Relaxed structures from a DFT study of ZrCl4 adsorbed on chlorinated α-Al2O3(0001), with 5.1 terminal Cl and 5.1 bridging OH per nm²

They can include metastable forms and reference structures, such as a clean host or a free molecule. Learned potentials proposed many of the starting structures, and made any amorphous part.

A slab (Al56Cl18H14O84Zr), relaxed in r2SCAN+rVV10 with the first 49 atoms held:
173
Lattice="12.5758 0 0 -6.2879 10.891 0 0 0 33" pbc="T T F"
Cl 7.958 1.451 5
Cl 3.473 2.996 5
Cl -1.035 4.543 5
Cl 7.07 6.114 5
Cl 2.557 7.667 5
Cl -1.926 9.218 5
Cl 6.163 10.778 5.001
H 1.761 1.189 6.833
H 9.84 2.751 6.829
H 5.354 4.301 6.833
H 0.86 5.86 6.831
H -3.632 7.416 6.831
H 4.453 8.972 6.831
H -0.038 10.528 6.832
Al 7.937 1.525 7.087
Al 3.446 3.079 7.087
Al -1.046 4.635 7.087
Al 7.04 6.192 7.087
Al 2.547 7.748 7.087
Al -1.944 9.303 7.087
Al 6.141 10.86 7.087
O 1.212 1.088 7.631
O 9.296 2.645 7.631
O 4.805 4.2 7.631
O 0.312 5.756 7.629
O -4.177 7.312 7.631
O 3.905 8.868 7.629
O -0.585 10.424 7.63
O 10.987 0.624 7.8
O 3.785 1.535 7.829
O 6.496 2.179 7.801
O -0.706 3.09 7.828
O 2.005 3.735 7.8
O 7.378 4.646 7.828
O -2.487 5.291 7.801
O 2.886 6.202 7.827
O 5.598 6.847 7.8
O -1.605 7.758 7.828
O 1.106 8.403 7.801
O 6.479 9.314 7.828
O -3.385 9.959 7.801
O 1.988 10.87 7.827
Al 5.338 1.126 8.641
Al 0.847 2.682 8.64
Al 8.931 4.238 8.641
Al 4.44 5.794 8.639
Al -0.051 7.349 8.64
Al -4.543 8.906 8.641
Al 3.542 10.462 8.64
Al 2.734 0.52 8.987
Al 10.819 2.076 8.986
Al 6.328 3.632 8.987
Al 1.837 5.188 8.985
Al -2.656 6.744 8.985
Al 5.43 8.3 8.988
Al 0.938 9.855 8.985
O 4.307 0.077 9.879
O 6.747 0.544 9.912
O 9.611 0.965 9.925
O -0.185 1.635 9.88
O 2.254 2.102 9.911
O 5.119 2.52 9.921
O 7.903 3.19 9.883
O 10.339 3.658 9.913
O 0.628 4.076 9.921
O 3.41 4.746 9.877
O 5.85 5.213 9.914
O 8.711 5.632 9.924
O -1.083 6.302 9.878
O 1.357 6.77 9.909
O 4.221 7.186 9.92
O 7.002 7.858 9.885
O -3.137 8.324 9.914
O -0.273 8.743 9.922
O 2.511 9.416 9.878
O 4.952 9.884 9.915
O -4.765 10.297 9.925
Al 12.563 0.007 10.741
Al 8.072 1.557 10.739
Al 3.58 3.115 10.733
Al -0.911 4.672 10.732
Al 7.173 6.225 10.74
Al 2.683 7.784 10.732
Al -1.813 9.338 10.736
Al 5.409 1.029 11.243
Al 0.915 2.586 11.245
Al 9.003 4.136 11.247
Al 4.51 5.7 11.244
Al 0.017 7.256 11.24
Al -4.479 8.808 11.249
Al 3.615 10.364 11.25
O 8.366 0.073 12.062
O 11.219 0.489 12.081
O 1.085 0.948 12.094
O 3.869 1.624 12.05
O 6.735 2.043 12.063
O 9.179 2.508 12.118
O -0.626 3.183 12.054
O 2.243 3.602 12.067
O 4.682 4.069 12.1
O 7.467 4.737 12.063
O -2.255 5.157 12.071
O 0.188 5.628 12.093
O 2.969 6.291 12.057
O 5.835 6.711 12.073
O 8.275 7.176 12.112
O -1.52 7.849 12.06
O 1.341 8.269 12.062
O 3.785 8.725 12.086
O 6.557 9.402 12.073
O -3.152 9.82 12.069
O -0.708 10.287 12.101
Al 2.653 0.509 12.994
Al 10.753 2.068 13.026
Al 6.255 3.623 12.993
Al 1.76 5.188 12.996
Al -2.728 6.736 13.005
Al 5.342 8.297 13.01
Al 0.87 9.85 12.992
Al 8.144 1.458 13.343
Al 3.652 3.021 13.328
Al -0.846 4.581 13.322
Al 7.241 6.132 13.341
Al 2.754 7.696 13.328
Al -1.735 9.241 13.335
Al 6.326 10.797 13.345
O 5.203 2.608 14.145
O 0.705 4.179 14.133
O 6.969 0.416 14.176
O 9.687 1.067 14.206
O 2.497 1.962 14.163
O -1.994 3.536 14.189
O 6.085 5.077 14.184
O 8.792 5.717 14.183
O 1.598 6.645 14.182
O 4.299 7.268 14.151
O -2.896 8.193 14.182
O -0.177 8.833 14.163
O 5.136 9.757 14.195
O -4.693 10.385 14.165
O -0.286 1.531 14.323
O 7.761 3.057 14.338
O -1.213 6.176 14.333
O 2.42 9.286 14.319
O -2.115 10.829 14.341
O 3.286 4.601 14.376
O 6.871 7.724 14.364
Al 5.522 1.064 14.886
Al 1.07 2.645 14.872
Al 9.126 4.157 14.892
Al 4.641 5.729 14.894
Al 0.15 7.281 14.895
Al -4.339 8.841 14.897
Al 3.739 10.448 15.028
H 7.21 2.961 15.134
H -1.751 6.073 15.136
H 1.816 9.182 15.073
H -2.653 10.729 15.147
H -0.765 1.343 15.162
H 2.754 4.463 15.183
H 6.342 7.593 15.171
Cl 11.513 0.161 16.82
Cl 1.268 2.907 16.94
Cl 2.228 10.514 16.857
Cl 5.358 1.17 16.97
Cl 9.07 4.03 16.994
Cl 4.694 5.896 16.982
Cl 0.05 7.274 16.985
Cl -4.316 8.877 16.99
Zr 9.896 0.582 18.834
Cl -1.205 2.227 19.543
Cl 7.888 1.392 19.671
Cl 4.092 9.588 20.067

A slab (Al56Cl18H14O84Zr), relaxed in r2SCAN+rVV10 with the first 49 atoms held:
173
Lattice="12.5758 0 0 -6.2879 10.891 0 0 0 33" pbc="T T F"
Cl 7.958 1.451 5
Cl 3.473 2.996 5
Cl -1.035 4.543 5
Cl 7.07 6.114 5
Cl 2.557 7.667 5
Cl -1.926 9.218 5
Cl 6.163 10.778 5.001
H 1.761 1.189 6.833
H 9.84 2.751 6.829
H 5.354 4.301 6.833
H 0.86 5.86 6.831
H -3.632 7.416 6.831
H 4.453 8.972 6.831
H -0.038 10.528 6.832
Al 7.937 1.525 7.087
Al 3.446 3.079 7.087
Al -1.046 4.635 7.087
Al 7.04 6.192 7.087
Al 2.547 7.748 7.087
Al -1.944 9.303 7.087
Al 6.141 10.86 7.087
O 1.212 1.088 7.631
O 9.296 2.645 7.631
O 4.805 4.2 7.631
O 0.312 5.756 7.629
O -4.177 7.312 7.631
O 3.905 8.868 7.629
O -0.585 10.424 7.63
O 10.987 0.624 7.8
O 3.785 1.535 7.829
O 6.496 2.179 7.801
O -0.706 3.09 7.828
O 2.005 3.735 7.8
O 7.378 4.646 7.828
O -2.487 5.291 7.801
O 2.886 6.202 7.827
O 5.598 6.847 7.8
O -1.605 7.758 7.828
O 1.106 8.403 7.801
O 6.479 9.314 7.828
O -3.385 9.959 7.801
O 1.988 10.87 7.827
Al 5.338 1.126 8.641
Al 0.847 2.682 8.64
Al 8.931 4.238 8.641
Al 4.44 5.794 8.639
Al -0.051 7.349 8.64
Al -4.543 8.906 8.641
Al 3.542 10.462 8.64
Al 2.734 0.52 8.987
Al 10.82 2.076 8.987
Al 6.329 3.631 8.987
Al 1.837 5.186 8.985
Al -2.656 6.744 8.985
Al 5.43 8.301 8.987
Al 0.937 9.855 8.984
O 4.309 0.077 9.877
O 6.749 0.545 9.913
O 9.613 0.965 9.928
O -0.187 1.634 9.883
O 2.253 2.102 9.911
O 5.121 2.52 9.921
O 7.903 3.187 9.884
O 10.338 3.656 9.914
O 0.625 4.074 9.924
O 3.41 4.745 9.877
O 5.849 5.215 9.911
O 8.711 5.632 9.922
O -1.084 6.301 9.878
O 1.356 6.767 9.905
O 4.219 7.189 9.921
O 7 7.86 9.882
O -3.137 8.326 9.911
O -0.273 8.743 9.92
O 2.513 9.416 9.877
O 4.953 9.886 9.919
O -4.764 10.298 9.927
Al 12.565 0.008 10.747
Al 8.073 1.555 10.742
Al 3.58 3.114 10.734
Al -0.913 4.671 10.736
Al 7.174 6.227 10.735
Al 2.678 7.783 10.726
Al -1.811 9.337 10.734
Al 5.412 1.03 11.242
Al 0.913 2.59 11.248
Al 9.001 4.135 11.248
Al 4.51 5.697 11.244
Al 0.014 7.25 11.24
Al -4.479 8.812 11.246
Al 3.616 10.367 11.247
O 3.874 1.625 12.045
O 1.341 8.262 12.049
O 8.367 0.073 12.06
O 11.22 0.49 12.1
O 1.084 0.953 12.096
O 6.737 2.042 12.069
O 9.178 2.506 12.125
O -0.633 3.177 12.063
O 2.242 3.603 12.069
O 4.684 4.065 12.097
O 7.462 4.735 12.055
O -2.254 5.154 12.068
O 0.184 5.623 12.097
O 2.968 6.285 12.056
O 5.833 6.714 12.069
O 8.27 7.182 12.1
O -1.524 7.849 12.055
O 3.789 8.736 12.101
O 6.559 9.408 12.076
O -3.148 9.823 12.067
O -0.708 10.289 12.1
Al 2.662 0.513 12.984
Al 10.749 2.072 13.034
Al 6.254 3.624 12.998
Al 1.754 5.178 13.011
Al -2.734 6.74 12.996
Al 5.355 8.294 13.012
Al 0.865 9.843 12.987
Al 8.142 1.462 13.347
Al 3.659 3.022 13.33
Al -0.858 4.578 13.331
Al 7.236 6.132 13.33
Al 2.746 7.678 13.314
Al -1.739 9.243 13.337
Al -6.227 10.816 13.357
O 2.5 1.954 14.144
O 5.207 2.601 14.149
O 0.688 4.169 14.135
O 8.789 5.724 14.142
O 4.292 7.279 14.149
O 6.984 0.406 14.179
O 9.688 1.041 14.211
O -2.011 3.532 14.204
O 6.079 5.08 14.173
O 1.59 6.64 14.178
O -2.9 8.194 14.183
O -0.187 8.824 14.15
O 5.194 9.763 14.227
O -4.672 10.386 14.154
O -1.219 6.171 14.345
O 2.358 9.283 14.273
O -0.263 1.526 14.388
O 7.772 3.053 14.364
O 3.29 4.594 14.383
O 6.87 7.719 14.362
O -2.098 10.832 14.36
Al 5.545 1.062 14.898
Al 1.106 2.662 14.896
Al 9.115 4.191 14.905
Al 4.638 5.735 14.897
Al 0.145 7.279 14.896
Al -4.344 8.841 14.895
Al 3.717 10.363 14.893
H -1.763 6.073 15.146
H 1.816 9.168 15.074
H -2.661 10.731 15.147
H -0.803 1.417 15.208
H 7.216 2.956 15.157
H 2.808 4.39 15.219
H 6.349 7.581 15.174
Cl 1.705 3.145 16.864
Cl 3.31 9.79 16.942
Cl 5.591 1.162 16.985
Cl 8.974 4.386 16.985
Cl 4.754 5.918 16.977
Cl 0.08 7.334 16.984
Cl -4.38 8.95 16.984
Cl 11.23 1.724 17.174
Zr 10.589 0.438 19.125
Cl 5.383 9.336 19.631
Cl 8.353 0.459 19.746
Cl -1.048 1.891 20.666

A slab (Al56Cl18H14O84Zr), relaxed in r2SCAN+rVV10 with the first 49 atoms held:
173
Lattice="12.5758 0 0 -6.2879 10.891 0 0 0 33" pbc="T T F"
Cl 7.958 1.451 5
Cl 3.473 2.996 5
Cl -1.035 4.543 5
Cl 7.07 6.114 5
Cl 2.557 7.667 5
Cl -1.926 9.218 5
Cl 6.163 10.778 5.001
H 1.761 1.189 6.833
H 9.84 2.751 6.829
H 5.354 4.301 6.833
H 0.86 5.86 6.831
H -3.632 7.416 6.831
H 4.453 8.972 6.831
H -0.038 10.528 6.832
Al 7.937 1.525 7.087
Al 3.446 3.079 7.087
Al -1.046 4.635 7.087
Al 7.04 6.192 7.087
Al 2.547 7.748 7.087
Al -1.944 9.303 7.087
Al 6.141 10.86 7.087
O 1.212 1.088 7.631
O 9.296 2.645 7.631
O 4.805 4.2 7.631
O 0.312 5.756 7.629
O -4.177 7.312 7.631
O 3.905 8.868 7.629
O -0.585 10.424 7.63
O 10.987 0.624 7.8
O 3.785 1.535 7.829
O 6.496 2.179 7.801
O -0.706 3.09 7.828
O 2.005 3.735 7.8
O 7.378 4.646 7.828
O -2.487 5.291 7.801
O 2.886 6.202 7.827
O 5.598 6.847 7.8
O -1.605 7.758 7.828
O 1.106 8.403 7.801
O 6.479 9.314 7.828
O -3.385 9.959 7.801
O 1.988 10.87 7.827
Al 5.338 1.126 8.641
Al 0.847 2.682 8.64
Al 8.931 4.238 8.641
Al 4.44 5.794 8.639
Al -0.051 7.349 8.64
Al -4.543 8.906 8.641
Al 3.542 10.462 8.64
Al 2.734 0.52 8.987
Al 10.819 2.076 8.986
Al 6.328 3.632 8.987
Al 1.837 5.188 8.985
Al -2.656 6.744 8.985
Al 5.43 8.3 8.988
Al 0.938 9.855 8.985
O 4.307 0.077 9.879
O 6.747 0.544 9.912
O 9.611 0.965 9.925
O -0.185 1.635 9.88
O 2.254 2.102 9.911
O 5.119 2.52 9.921
O 7.903 3.19 9.883
O 10.339 3.658 9.913
O 0.628 4.077 9.921
O 3.41 4.746 9.877
O 5.85 5.213 9.914
O 8.711 5.632 9.924
O -1.083 6.302 9.878
O 1.357 6.77 9.909
O 4.221 7.186 9.92
O 7.002 7.858 9.885
O -3.137 8.324 9.914
O -0.273 8.743 9.922
O 2.511 9.416 9.878
O 4.952 9.884 9.915
O -4.765 10.297 9.925
Al 12.563 0.008 10.741
Al 8.072 1.557 10.739
Al 3.58 3.115 10.732
Al -0.911 4.672 10.732
Al 7.173 6.225 10.74
Al 2.683 7.784 10.732
Al -1.813 9.338 10.736
Al 5.409 1.029 11.243
Al 0.915 2.586 11.245
Al 9.003 4.136 11.247
Al 4.511 5.7 11.244
Al 0.017 7.256 11.24
Al -4.479 8.808 11.249
Al 3.615 10.364 11.25
O 3.87 1.624 12.05
O 8.366 0.073 12.062
O 11.219 0.489 12.081
O 1.085 0.948 12.093
O 6.735 2.043 12.063
O 9.179 2.508 12.118
O -0.626 3.183 12.054
O 2.243 3.603 12.067
O 4.682 4.069 12.1
O 7.467 4.737 12.063
O -2.255 5.157 12.071
O 0.188 5.628 12.093
O 2.97 6.291 12.057
O 5.835 6.711 12.073
O 8.275 7.176 12.113
O -1.52 7.849 12.06
O 1.341 8.269 12.062
O 3.785 8.725 12.086
O 6.557 9.402 12.074
O -3.152 9.82 12.069
O -0.708 10.287 12.101
Al 2.653 0.509 12.993
Al 10.753 2.068 13.026
Al 6.255 3.623 12.993
Al 1.76 5.189 12.996
Al -2.728 6.736 13.005
Al 5.342 8.297 13.011
Al 0.87 9.85 12.992
Al 8.144 1.458 13.342
Al 3.652 3.021 13.327
Al -0.846 4.581 13.322
Al 7.241 6.132 13.341
Al 2.754 7.696 13.328
Al -1.735 9.241 13.335
Al 6.326 10.797 13.346
O 5.203 2.609 14.145
O 0.705 4.179 14.133
O 6.969 0.416 14.176
O 9.687 1.067 14.206
O 2.497 1.962 14.162
O -1.994 3.537 14.189
O 6.085 5.077 14.184
O 8.792 5.717 14.184
O 1.598 6.645 14.182
O 4.299 7.269 14.151
O -2.896 8.193 14.183
O -0.177 8.834 14.163
O 5.136 9.757 14.197
O -4.693 10.385 14.165
O -0.286 1.532 14.323
O 7.761 3.058 14.338
O -1.213 6.176 14.333
O 2.42 9.286 14.319
O -2.115 10.829 14.34
O 3.286 4.601 14.376
O 6.871 7.725 14.365
Al 5.522 1.064 14.886
Al 1.071 2.646 14.871
Al 9.126 4.156 14.891
Al 4.641 5.729 14.894
Al 0.151 7.282 14.895
Al -4.339 8.841 14.897
Al 3.739 10.449 15.028
H 7.21 2.961 15.133
H -1.75 6.073 15.136
H 1.816 9.182 15.074
H -2.653 10.73 15.146
H -0.764 1.343 15.162
H 2.755 4.462 15.183
H 6.342 7.594 15.171
Cl 11.513 0.169 16.822
Cl 1.275 2.911 16.938
Cl 2.23 10.514 16.859
Cl 5.356 1.168 16.969
Cl 9.071 4.027 16.994
Cl 4.693 5.894 16.982
Cl 0.05 7.275 16.985
Cl -4.317 8.879 16.99
Zr 9.89 0.616 18.827
Cl -1.209 2.263 19.527
Cl 7.88 1.434 19.65
Cl 4.082 9.636 20.083

A slab (Al56Cl18H14O84Zr), relaxed in r2SCAN+rVV10 with the first 49 atoms held:
173
Lattice="12.5758 0 0 -6.2879 10.891 0 0 0 33" pbc="T T F"
Cl 7.958 1.451 5
Cl 3.473 2.996 5
Cl -1.035 4.543 5
Cl 7.07 6.114 5
Cl 2.557 7.667 5
Cl -1.926 9.218 5
Cl 6.163 10.778 5.001
H 1.761 1.189 6.833
H 9.84 2.751 6.829
H 5.354 4.301 6.833
H 0.86 5.86 6.831
H -3.632 7.416 6.831
H 4.453 8.972 6.831
H -0.038 10.528 6.832
Al 7.937 1.525 7.087
Al 3.446 3.079 7.087
Al -1.046 4.635 7.087
Al 7.04 6.192 7.087
Al 2.547 7.748 7.087
Al -1.944 9.303 7.087
Al 6.141 10.86 7.087
O 1.212 1.088 7.631
O 9.296 2.645 7.631
O 4.805 4.2 7.631
O 0.312 5.756 7.629
O -4.177 7.312 7.631
O 3.905 8.868 7.629
O -0.585 10.424 7.63
O 10.987 0.624 7.8
O 3.785 1.535 7.829
O 6.496 2.179 7.801
O -0.706 3.09 7.828
O 2.005 3.735 7.8
O 7.378 4.646 7.828
O -2.487 5.291 7.801
O 2.886 6.202 7.827
O 5.598 6.847 7.8
O -1.605 7.758 7.828
O 1.106 8.403 7.801
O 6.479 9.314 7.828
O -3.385 9.959 7.801
O 1.988 10.87 7.827
Al 5.338 1.126 8.641
Al 0.847 2.682 8.64
Al 8.931 4.238 8.641
Al 4.44 5.794 8.639
Al -0.051 7.349 8.64
Al -4.543 8.906 8.641
Al 3.542 10.462 8.64
Al 2.735 0.52 8.987
Al 10.82 2.076 8.987
Al 6.329 3.631 8.987
Al 1.837 5.186 8.985
Al -2.656 6.744 8.985
Al 5.43 8.301 8.987
Al 0.937 9.855 8.985
O 4.309 0.077 9.877
O 6.749 0.545 9.913
O 9.613 0.965 9.928
O -0.187 1.634 9.883
O 2.253 2.102 9.911
O 5.121 2.52 9.92
O 7.904 3.187 9.884
O 10.338 3.656 9.915
O 0.625 4.074 9.924
O 3.41 4.745 9.877
O 5.849 5.215 9.911
O 8.711 5.632 9.922
O -1.084 6.301 9.878
O 1.356 6.767 9.905
O 4.219 7.189 9.921
O 7 7.86 9.881
O -3.137 8.325 9.911
O -0.273 8.743 9.92
O 2.513 9.415 9.877
O 4.953 9.886 9.919
O -4.764 10.298 9.926
Al 12.566 0.008 10.747
Al 8.074 1.555 10.742
Al 3.58 3.114 10.733
Al -0.913 4.671 10.736
Al 7.174 6.227 10.734
Al 2.678 7.783 10.726
Al -1.811 9.337 10.735
Al 5.412 1.03 11.242
Al 0.913 2.59 11.248
Al 9.002 4.135 11.249
Al 4.51 5.697 11.244
Al 0.015 7.25 11.24
Al -4.479 8.811 11.246
Al 3.617 10.367 11.248
O 3.874 1.625 12.044
O 1.342 8.262 12.05
O 8.367 0.073 12.06
O 11.22 0.49 12.101
O 1.085 0.952 12.095
O 6.738 2.042 12.07
O 9.179 2.506 12.126
O -0.633 3.177 12.063
O 2.242 3.603 12.068
O 4.684 4.065 12.097
O 7.462 4.734 12.055
O -2.254 5.154 12.069
O 0.184 5.623 12.097
O 2.969 6.285 12.056
O 5.834 6.713 12.069
O 8.271 7.182 12.1
O -1.524 7.849 12.056
O 3.789 8.736 12.102
O 6.56 9.408 12.075
O -3.148 9.823 12.067
O -0.708 10.289 12.101
Al 2.662 0.513 12.982
Al 10.749 2.071 13.035
Al 6.254 3.624 12.997
Al 1.755 5.178 13.012
Al -2.734 6.74 12.996
Al 5.355 8.293 13.012
Al 0.866 9.843 12.988
Al 8.142 1.461 13.347
Al 3.66 3.022 13.329
Al -0.858 4.578 13.331
Al 7.236 6.132 13.33
Al 2.747 7.677 13.315
Al -1.739 9.243 13.338
Al -6.227 10.816 13.356
O 2.5 1.954 14.144
O 5.208 2.601 14.148
O 0.688 4.169 14.135
O 8.79 5.724 14.142
O 6.984 0.406 14.181
O 9.689 1.04 14.211
O -2.011 3.532 14.205
O 6.08 5.079 14.173
O 1.591 6.64 14.178
O 4.292 7.279 14.15
O -2.9 8.194 14.184
O -0.187 8.824 14.151
O 5.195 9.762 14.225
O -4.671 10.386 14.153
O -1.218 6.171 14.346
O 2.359 9.283 14.276
O -0.262 1.526 14.388
O 7.774 3.052 14.365
O 3.291 4.593 14.382
O 6.871 7.719 14.361
O -2.098 10.832 14.359
Al 5.545 1.061 14.897
Al 1.107 2.661 14.895
Al 9.115 4.191 14.906
Al 4.638 5.734 14.897
Al 0.146 7.279 14.897
Al -4.344 8.842 14.895
Al 3.719 10.363 14.894
H -1.762 6.071 15.148
H 1.816 9.168 15.076
H -2.663 10.733 15.145
H -0.801 1.416 15.209
H 7.216 2.956 15.157
H 2.811 4.388 15.219
H 6.351 7.581 15.174
Cl 1.707 3.142 16.864
Cl 3.335 9.788 16.947
Cl 5.584 1.163 16.985
Cl 8.967 4.395 16.985
Cl 4.751 5.907 16.978
Cl 0.086 7.337 16.984
Cl -4.388 8.95 16.985
Cl 11.217 1.748 17.158
Zr 10.533 0.503 19.12
Cl 8.282 0.487 19.686
Cl 5.363 9.442 19.703
Cl 11.394 2.02 20.645

A slab (Al56Cl18H14O84Zr), relaxed in r2SCAN+rVV10 with the first 49 atoms held:
173
Lattice="12.5758 0 0 -6.2879 10.891 0 0 0 33" pbc="T T F"
Cl 7.958 1.451 5
Cl 3.473 2.996 5
Cl -1.035 4.543 5
Cl 7.07 6.114 5
Cl 2.557 7.667 5
Cl -1.926 9.218 5
Cl 6.163 10.778 5.001
H 1.761 1.189 6.833
H 9.84 2.751 6.829
H 5.354 4.301 6.833
H 0.86 5.86 6.831
H -3.632 7.416 6.831
H 4.453 8.972 6.831
H -0.038 10.528 6.832
Al 7.937 1.525 7.087
Al 3.446 3.079 7.087
Al -1.046 4.635 7.087
Al 7.04 6.192 7.087
Al 2.547 7.748 7.087
Al -1.944 9.303 7.087
Al 6.141 10.86 7.087
O 1.212 1.088 7.631
O 9.296 2.645 7.631
O 4.805 4.2 7.631
O 0.312 5.756 7.629
O -4.177 7.312 7.631
O 3.905 8.868 7.629
O -0.585 10.424 7.63
O 10.987 0.624 7.8
O 3.785 1.535 7.829
O 6.496 2.179 7.801
O -0.706 3.09 7.828
O 2.005 3.735 7.8
O 7.378 4.646 7.828
O -2.487 5.291 7.801
O 2.886 6.202 7.827
O 5.598 6.847 7.8
O -1.605 7.758 7.828
O 1.106 8.403 7.801
O 6.479 9.314 7.828
O -3.385 9.959 7.801
O 1.988 10.87 7.827
Al 5.338 1.126 8.641
Al 0.847 2.682 8.64
Al 8.931 4.238 8.641
Al 4.44 5.794 8.639
Al -0.051 7.349 8.64
Al -4.543 8.906 8.641
Al 3.542 10.462 8.64
Al 2.735 0.52 8.987
Al 10.819 2.077 8.986
Al 6.328 3.632 8.986
Al 1.837 5.188 8.986
Al -2.655 6.744 8.986
Al 5.43 8.3 8.986
Al 0.938 9.855 8.986
O 4.308 0.078 9.88
O 6.747 0.546 9.913
O 9.61 0.965 9.923
O -0.183 1.634 9.879
O 2.255 2.102 9.913
O 5.119 2.52 9.924
O 7.901 3.19 9.88
O 10.34 3.658 9.913
O 0.627 4.076 9.923
O 3.41 4.746 9.879
O 5.848 5.214 9.912
O 8.712 5.632 9.924
O -1.082 6.302 9.88
O 1.357 6.769 9.912
O 4.22 7.188 9.922
O 7.003 7.858 9.879
O -3.135 8.326 9.913
O -0.271 8.743 9.923
O 2.512 9.414 9.879
O 4.95 9.881 9.912
O -4.763 10.299 9.924
Al 12.562 0.004 10.737
Al 8.072 1.559 10.737
Al 3.58 3.115 10.736
Al -0.911 4.671 10.737
Al 7.173 6.227 10.736
Al 2.682 7.783 10.736
Al -1.81 9.338 10.737
Al 5.409 1.03 11.245
Al 0.917 2.586 11.245
Al 9.001 4.141 11.245
Al 4.51 5.697 11.244
Al 0.018 7.253 11.245
Al -4.473 8.809 11.245
Al 3.612 10.365 11.245
O 8.361 0.068 12.059
O 11.225 0.488 12.07
O 1.087 0.955 12.103
O 3.869 1.624 12.058
O 6.734 2.044 12.07
O 9.173 2.511 12.104
O -0.622 3.179 12.059
O 2.242 3.6 12.069
O 4.681 4.067 12.103
O 7.462 4.735 12.058
O -2.249 5.156 12.07
O 0.19 5.622 12.104
O 2.971 6.291 12.057
O 5.835 6.711 12.069
O 8.274 7.178 12.103
O -1.521 7.847 12.059
O 1.344 8.267 12.069
O 3.783 8.734 12.103
O 6.563 9.403 12.059
O -3.148 9.823 12.07
O -0.709 10.29 12.104
Al 2.66 0.513 13
Al 10.745 2.069 13.002
Al 6.253 3.625 13.001
Al 1.762 5.18 13.001
Al -2.73 6.736 13.002
Al 5.355 8.292 13.002
Al 0.864 9.848 13.002
Al 8.142 1.464 13.338
Al 3.65 3.019 13.336
Al -0.841 4.574 13.337
Al 7.242 6.13 13.335
Al 2.752 7.686 13.335
Al -1.74 9.243 13.336
Al -6.232 10.799 13.337
O 6.984 0.412 14.182
O 9.694 1.049 14.156
O 2.493 1.968 14.181
O 5.202 2.606 14.153
O -2 3.524 14.182
O 0.711 4.161 14.156
O 6.085 5.08 14.181
O 8.794 5.718 14.153
O 1.594 6.634 14.179
O 4.303 7.273 14.154
O -2.897 8.192 14.182
O -0.189 8.829 14.154
O 5.186 9.748 14.183
O -4.679 10.386 14.153
O -0.309 1.499 14.359
O 7.778 3.054 14.364
O 3.284 4.61 14.359
O -1.207 6.165 14.361
O 6.875 7.722 14.356
O 2.385 9.276 14.358
O -2.105 10.834 14.36
Al 5.543 1.064 14.896
Al 1.052 2.619 14.9
Al 9.137 4.178 14.901
Al 4.644 5.731 14.899
Al 0.153 7.286 14.895
Al -4.341 8.842 14.895
Al 3.743 10.397 14.9
H 11.723 1.39 15.159
H 7.233 2.943 15.164
H 2.741 4.5 15.159
H -1.747 6.053 15.163
H 6.335 7.611 15.158
H 1.845 9.164 15.16
H -2.653 10.729 15.158
Cl 5.546 1.161 16.983
Cl 1.058 2.698 16.988
Cl 9.152 4.291 16.987
Cl 4.64 5.819 16.986
Cl 0.164 7.376 16.981
Cl -4.359 8.926 16.982
Cl 3.723 10.479 16.988
Cl 3.177 0.144 19.773
Cl -2.395 7.295 19.756
Cl 0.482 9.791 19.802
Zr -1.682 9.366 20.535
Cl -1.704 9.35 22.857
